compound & space group & case & functional & remark & result \\
\hline
trigonal Mo$_{2}$S$_{3}$Se & P3m1 & -2% uniaxial strain parallel to [0001] & vdW-DF-cx & - & directionally averaged hole effective mass (harmonic mean) 0.729 m₀; E(ε) − E(0) 1.450 meV per atom; uniaxial stress σ (positive in tension) -1.359 GPa \\
Bi2Te2S & - & sheet, +1% biaxial strain in its plane & GLLB-SC & - & directionally averaged hole effective mass (harmonic mean) 0.393 m₀ \\
orthorhombic PbZrO$_{3}$ & Amm2 & - & LAK & - & directionally averaged hole effective mass (harmonic mean) 0.652 m₀ \\
orthorhombic WMoSe$_{2}$Te$_{2}$ & Imm2 & +3% uniaxial strain parallel to [001] & PBE & - & directionally averaged hole effective mass (harmonic mean) 1.021 m₀ \\
trigonal InGaSe$_{2}$ & P3m1 & under biaxial strain of +1.5% in the (0001) plane & optB88-vdW & doubtful: the gap is so narrow that the bands may be inverted & directionally averaged hole effective mass (harmonic mean) 0.121 m₀ \\
h-BN & - & at 4.5 GPa & r2SCAN & doubtful & directionally averaged hole effective mass (harmonic mean) 0.911 m₀ \\
cubic NaLaHfTiO$_{6}$ & F-43m & - & PBEsol & doubtful & directionally averaged hole effective mass (harmonic mean) 1.394 m₀ \\
monoclinic Cu$_{4}$In$_{3}$GaO$_{8}$ & P2/m & +3% uniaxial deformation along [100], cell otherwise fixed & PBEsol & doubtful: the gap is so narrow that the bands may be inverted & directionally averaged hole effective mass (harmonic mean) 2.752 m₀ \\
ferroelectric LiNbO$_{3}$ & R3c & -3% uniaxial deformation along [1-100], cell otherwise fixed & r2SCAN & - & directionally averaged hole effective mass (harmonic mean) 1.903 m₀; E(ε) − E(0) 6.615 meV per atom; uniaxial stress σ (positive in tension) -6.898 GPa \\
rhombohedral ScBi$_{2}$AlO$_{6}$ & R3 & - & PBE & doubtful & directionally averaged hole effective mass (harmonic mean) 1.991 m₀ \\
rhombohedral Al$_{2}$SeS & R3m & - & LDA & - & directionally averaged hole effective mass (harmonic mean) 0.459 m₀ \\
AlB2PAs2 & P3m1 & - & r2SCAN & - & directionally averaged hole effective mass (harmonic mean) 0.299 m₀ \\
trigonal HfSi$_{3}$C$_{4}$ & P3m1 & - & LDA & doubtful & directionally averaged hole effective mass (harmonic mean) 0.697 m₀ \\
monoclinic Pb$_{4}$Se$_{3}$Te & C2/m & under biaxial strain of +0.75% in the (100) plane & PBEsol & doubtful: the gap is so narrow that the bands may be inverted & directionally averaged hole effective mass (harmonic mean) 0.105 m₀ \\
monoclinic CdZn$_{3}$O$_{4}$ & Cm & - & RPBE & - & directionally averaged hole effective mass (harmonic mean) 0.293 m₀ \\
orthorhombic TaVO$_{5}$ & Pmm2 & - & PBE & - & directionally averaged hole effective mass (harmonic mean) 2.786 m₀ \\
orthorhombic CaCdS$_{2}$O$_{8}$ & Amm2 & +2.4% uniaxial strain parallel to [100] & PBEsol & doubtful & directionally averaged hole effective mass (harmonic mean) 3.402 m₀ \\
trigonal GeSi$_{3}$ & P3m1 & under biaxial strain of +2.4% in the (0001) plane & GFN1-xTB (tight binding) & - & directionally averaged hole effective mass (harmonic mean) 0.299 m₀; E(ε) − E(0) 13.31 meV per atom; average in-plane stress (σ$_{xx}$ + σ$_{yy}$)/2 (tensile > 0) 3.745 GPa \\
cubic KBiHfTiO$_{6}$ & F-43m & - & r2SCAN & doubtful & directionally averaged hole effective mass (harmonic mean) 1.505 m₀ \\
orthorhombic Sr$_{2}$ZrTiO$_{6}$ & Pmm2 & at 2 GPa & PBEsol & doubtful & directionally averaged hole effective mass (harmonic mean) 1.398 m₀ \\
tetragonal CSi$_{9}$ & I-4 & - & GLLB-SC & - & directionally averaged hole effective mass (harmonic mean) 0.341 m₀ \\
NaGaTe₂ (sodium gallium telluride) & I4̄2d, #122 & - & GLLB-SC & - & directionally averaged hole effective mass (harmonic mean) 0.477 m₀ \\
cubic Ba$_{3}$SrO$_{4}$ & Pm-3m & +4.5% uniaxial deformation along [001], cell otherwise fixed & PBE & - & directionally averaged hole effective mass (harmonic mean) 0.993 m₀; uniaxial stress σ (positive in tension) 4.191 GPa \\
ScIn2GaO6 & R3 & -1% biaxial strain in the (0001) plane & PBE & doubtful & directionally averaged hole effective mass (harmonic mean) 2.845 m₀ \\
ScInCd2Al2O8 & Pm & at 3 GPa & PBE & doubtful & directionally averaged hole effective mass (harmonic mean) 4.097 m₀ \\
rhombohedral Sr$_{3}$Mn$_{2}$O$_{8}$ & R-3m & - & PBEsol+U & - & directionally averaged hole effective mass (harmonic mean) 1.823 m₀; largest local magnetic moment (spin contribution) 1.868 μB \\
monoclinic In$_{4}$SeS$_{3}$ & Pm & +1.2% shear deformation between [001] and [010] & MS2 & - & directionally averaged hole effective mass (harmonic mean) 0.333 m₀ \\
InAl2N3 & Cc & -2.25% biaxial strain in the (001) plane, other dimensions held & PBEsol & doubtful & directionally averaged hole effective mass (harmonic mean) 0.804 m₀ \\
hexagonal WMoS$_{2}$Se$_{2}$ & P-6m2 & +1% uniaxial deformation along [1-100], cell otherwise fixed & PBE & - & directionally averaged hole effective mass (harmonic mean) 0.730 m₀ \\
hexagonal GeSiC$_{2}$ & P-6m2 & +1% uniaxial deformation along [0001], cell otherwise fixed & vdW-DF-cx & - & directionally averaged hole effective mass (harmonic mean) 0.473 m₀ \\
Al2O3 & R-3 & -1.5% biaxial strain in the (0001) plane & mBJ & doubtful & directionally averaged hole effective mass (harmonic mean) 2.417 m₀ \\
tetragonal Bi$_{2}$O$_{2}$BrI & P4mm & - & LDA & doubtful & directionally averaged hole effective mass (harmonic mean) 0.686 m₀ \\